First-principles data

Task: estimate the r²SCAN ΔSCF on r²SCAN+rVV10 geometries result for a surface Hf atom (bonded to 3 O and 4 F, and to O of the adsorbate; 2.7 Å below the adsorbate-free surface's top heavy atom) beside intact adsorbed N2O on F/a-HfO2 at 6.7 F atoms nm⁻² (0.84 nm⁻² coverage) (remark: its lab check passed, but had no case like this; one small patch, and a learned potential made the glass; the surface is metastable, as it has a lower form; less sure for a transition metal in a compound).
Answer: Hf 4f7/2 core-level shift with respect to the substrate line 0.94 eV, Hf 4f7/2 initial-state shift vs. the substrate line 0.75 eV and Hf 4f7/2 final-state shift vs. the substrate line 0.19 eV